The band of the wag of SiH2 bonded to Cl and Si (one mode per cell) at the reacting site after the step SiH2Cl2(g) → SiH2Cl* + Cl* (at two bonded surface atoms (bare Si and bare Si)) on otherwise H-covered Si(110) (1.3 nm² cell) was studied in DFT (PBEsol) (remark: not checked against measurements; the product may have lower forms; rough, from few k-points), where its infrared intensity per cell, sum of the two in-plane polarizations equals 28 km/mol.
Within rev-vdW-DF2, the band of the O-H stretch of hydrogen-bonded OH bonded to Si (the 2nd highest in wavenumber of 3 such; one mode per cell) at the reacting site before the step O-H* + O-Hf(C5H5)(NMe2)2* → (O)2Hf(C5H5)(NMe2)* + HNMe2 (earlier: HfCp(NMe2)3 binds at O-H and loses NMe2 as HNMe2) on amorphous SiO2 with 4.1 OH per nm² (1.5 nm² cell) (remark: not checked against measurements; one small patch, and a learned potential made the glass) is found to have an infrared intensity per cell for polarization perpendicular to the surface of 4.8 km/mol.